First-principles data

Formula	System	Theory	Remark	log10 of the ZPE-corrected forward rate constant in s⁻¹ at 125 °C	log10 of the ZPE-corrected forward rate constant in s⁻¹ at 400 °C
a Si dangling bond (backed by three C) near the interface of SiO2 on the polar faces of 4H-SiC	0.8 Å into the 4H-SiC from interface 1, the Si face, (0001), of 4H-SiC against SiO2, total charge 0, reaction: Si-H + H′2 → Si-H′ + HH′	r2SCAN+rVV10 + transition-state theory with a kT/h prefactor	one path at one site in one model; an end point may not be fully relaxed; the reactants have a lower arrangement; the same calculation in HSE06 missed its lab check	-19.7	-6.2